Computed values

## Cs2TiClBr5 in I4mm, No. 107
PET-OMat-S+D3(BJ) (machine-learned potential) results
E_f: -1.87 eV atom⁻¹

## magnesium boron nitride in P63/m, No. 176
PBEsol+D3(BJ) results
remark: doubtful: it includes the strain energy of another functional's geometry
E_f: -1.19 eV atom⁻¹

## LaTa2Fe3 in P4/mmm, No. 123
LDA results
remark: doubtful: it includes the strain energy of another functional's geometry
E_f: -0.09 eV atom⁻¹

## TiNb2Sn in F-43m, No. 216
r2SCAN results
E_f: -0.20 eV atom⁻¹

## RbGaF3 in P-1, No. 2
PBEsol results
E_f: -2.55 eV atom⁻¹

## Ag2GeS3 in Imm2
OFR2 results
remark: doubtful: it includes the strain energy of another functional's geometry
E_f: -0.25 eV atom⁻¹
lab value: Ag2GeS3 (Cmc21): formation enthalpy = -198 kJ/mol, or -0.342 eV/atom (298 K, EMF)

## MnPd3Pt2 in C2, No. 5
BLYP results
remark: not the ground state; doubtful: it includes the strain energy of another functional's geometry
E_f: -0.16 eV atom⁻¹

## CaTi2Ga4 in I4/mmm, No. 139
SCAN+rVV10 results
remark: doubtful: it includes the strain energy of another functional's geometry
E_f: -0.53 eV atom⁻¹